Calculated properties

At the r2SCAN+rVV10 level, ordered HgSn0.5Ge0.5AsP (space group C2) shows an excess enthalpy over a mechanical mixture of I-4 Hg2SnGeP4 and I-4 Hg2SnGeAs4 of 5.037 meV per atom.